Computed values

Crystal; Symmetry; Functional; Remark; Result
Zr₅CN₄; No. 166; PET-OMat-S (machine-learned potential); without LO-TO splitting; maximum zone-center phonon frequency (no LO-TO splitting) 570 cm⁻¹
AlIn3; Pm-3m; DFT (PBE); -; mean atomic volume 24.9 Å³/atom